{"compound": "FeCo5", "space_group": "Cmmm", "method": "MACE-MPA-0 (machine-learned potential)", "volume [Å³/atom]": 11.1}
{"compound": "Ni3Pt5Si4", "space_group": "I-42m", "system": "I-42m order with 75% unlike pairs", "method": "DFT-HSE06", "near-Fermi-level density of states (DOS, window half-width ≈ 0.4 eV) [states/eV per atom]": 0.296}
{"compound": "Fe13Ge3", "space_group": "Pm-3m, no. 221", "system": "biaxially strained by +1.5% in the (001) plane", "method": "MACE-MPA-0 (machine-learned potential)", "volume [Å³/atom]": 12.1}
{"compound": "Pd4Ni", "space_group": "R-3m, no. 166", "system": "ferromagnetic (11-20) planes stacked antiferromagnetically", "method": "DFT-r2SCAN", "density [g/cm^3]": 11.23, "mean NN distance [Å]": 2.635}